* tetragonal CaMgGe (space group P4/nmm, #129), neutral v_Mg, 48-atom cell: r²SCAN average outward relaxation of the first-neighbor shell around the defect -0.047 Å, maximum displacement of a host atom from its unrelaxed position 0.153 Å
* trigonal HfMoN (space group P3m1, #156), neutral v_Mo, 27-atom cell: r²SCAN average outward relaxation of the first-neighbor shell around the defect 0.133 Å, maximum displacement of a host atom from its unrelaxed position 0.136 Å
* triclinic LuWO4Cl (space group P-1, #2), neutral v_Lu, 42-atom cell: PBEsol (remark: doubtful: the result may have an error that comes from the set-up or the analysis) average outward relaxation of the first-neighbor shell around the defect 0.097 Å
* tetragonal Y2Pt9Ag (space group P4/mmm, #123), neutral v_Y, 24-atom cell: r²SCAN average outward relaxation of the first-neighbor shell around the defect -0.097 Å, maximum displacement of a host atom from its unrelaxed position 0.155 Å
* trigonal Li2HfBr6 (space group P-31m, #162), neutral v_Li, 27-atom cell: rev-vdW-DF2 average outward relaxation of the first-neighbor shell around the defect 0.026 Å, maximum displacement of a host atom from its unrelaxed position 0.039 Å
* tetragonal NiCo2Te4 (space group I41/amd, #141), neutral v_Co, 28-atom cell: r²SCAN average outward relaxation of the first-neighbor shell around the defect 0.048 Å, maximum displacement of a host atom from its unrelaxed position 0.054 Å
* BaSrZn2 (space group P4/mmm), neutral Ba vacancy, 32-atom cell: r²SCAN average outward relaxation of the first-neighbor shell around the defect -0.002 Å, maximum displacement of a host atom from its unrelaxed position 0.237 Å
* Ga6P2AsSb3 (space group P1), neutral Ga vacancy (site 1 of 6), 24-atom cell: r²SCAN average outward relaxation of the first-neighbor shell around the defect -0.143 Å, maximum displacement of a host atom from its unrelaxed position 0.296 Å
* orthorhombic HgSe (space group Pnma, #62), neutral Se_Hg, 32-atom cell: r²SCAN+D3(BJ) average outward relaxation of the first-neighbor shell around the defect 0.029 Å, maximum displacement of a host atom from its unrelaxed position 0.255 Å
* monoclinic MnAl5 (space group P21/m, #11), neutral v_Al (site 4 of 4), 36-atom cell: r²SCAN average outward relaxation of the first-neighbor shell around the defect -0.090 Å, maximum displacement of a host atom from its unrelaxed position 0.401 Å
* tetragonal Ca2Pt3CuAl4 (space group P-4m2, #115), neutral Ca_Pt (5-fold site), 30-atom cell: r²SCAN average outward relaxation of the first-neighbor shell around the defect 0.386 Å, maximum displacement of a host atom from its unrelaxed position 0.490 Å
* cubic Ba2AlTaO6 (space group Fm-3m, #225), neutral Ta_Al, 40-atom cell: r²SCAN average outward relaxation of the first-neighbor shell around the defect 0.027 Å, maximum displacement of a host atom from its unrelaxed position 0.038 Å
* rhombohedral Mg2In3GaO8 (space group R-3m, #166), neutral Ga_In, 56-atom cell: r²SCAN average outward relaxation of the first-neighbor shell around the defect -0.138 Å, maximum displacement of a host atom from its unrelaxed position 0.154 Å
* trigonal Na2LiCoH6 (space group P-3m1, #164), neutral Co_Li, 60-atom cell: HSE06 average outward relaxation of the first-neighbor shell around the defect -0.069 Å, maximum displacement of a host atom from its unrelaxed position 0.083 Å
* CrMnCoSi (space group F-43m), neutral Cr vacancy, 32-atom cell: r²SCAN (remark: doubtful: the cell may not be fully relaxed) average outward relaxation of the first-neighbor shell around the defect -0.273 Å, maximum displacement of a host atom from its unrelaxed position 0.620 Å
* CaYNi2As2 (space group P63/mmc), neutral Ca-on-As antisite, 36-atom cell: r²SCAN average outward relaxation of the first-neighbor shell around the defect 0.160 Å, maximum displacement of a host atom from its unrelaxed position 0.321 Å
* tetragonal TiW7 (space group P4/mmm, #123), neutral v_W (site 4 of 4), 32-atom cell: r²SCAN average outward relaxation of the first-neighbor shell around the defect -0.045 Å, maximum displacement of a host atom from its unrelaxed position 0.106 Å
* hexagonal Sn6GeO8 (space group P63mc, #186), neutral v_O (site 1 of 4), 30-atom cell: r²SCAN average outward relaxation of the first-neighbor shell around the defect -0.181 Å, maximum displacement of a host atom from its unrelaxed position 0.319 Å
* hexagonal Sc2NbB6 (space group P6/mmm, #191), neutral v_Sc, 27-atom cell: r²SCAN average outward relaxation of the first-neighbor shell around the defect 0.004 Å, maximum displacement of a host atom from its unrelaxed position 0.036 Å
* monoclinic Sc2InAl5N8 (space group Pm, #6), neutral v_N (site 5 of 8), 32-atom cell: r²SCAN average outward relaxation of the first-neighbor shell around the defect -0.019 Å, maximum displacement of a host atom from its unrelaxed position 0.369 Å
* tetragonal RbCuF3 (space group P4/mbm, #127), neutral v_F (6-fold site), 30-atom cell: r²SCAN average outward relaxation of the first-neighbor shell around the defect -0.002 Å, maximum displacement of a host atom from its unrelaxed position 0.414 Å
* tetragonal Fe2ZnGa (space group P4/mmm, #123), neutral v_Zn, 32-atom cell: r²SCAN average outward relaxation of the first-neighbor shell around the defect -0.056 Å, maximum displacement of a host atom from its unrelaxed position 0.187 Å
* tetragonal ZrTaNb2 (space group P4/mmm, #123), neutral Zr_Ta, 32-atom cell: r²SCAN average outward relaxation of the first-neighbor shell around the defect 0.078 Å, maximum displacement of a host atom from its unrelaxed position 0.098 Å
* monoclinic MgCd5Hg2Te8 (space group Pm, #6), neutral v_Te (site 5 of 8), 32-atom cell: r²SCAN average outward relaxation of the first-neighbor shell around the defect 0.235 Å, maximum displacement of a host atom from its unrelaxed position 0.716 Å